First-principles data

hafnium tin oxide HfSn2O6 in Pbcn, #60 by r2SCAN+rVV10 => formation energy -2.56 eV/atom
Y2P2Se6 in P-1, #2, without spin polarization by r2SCAN+rVV10 => formation energy -1.09 eV/atom
copper silicide Cu5Si3 in P2_1/m, #11 by r2SCAN => formation energy -0.01 eV/atom
calcium magnesium telluride CaMgTe2 in R-3m, #166 by r2SCANh => formation energy -1.49 eV/atom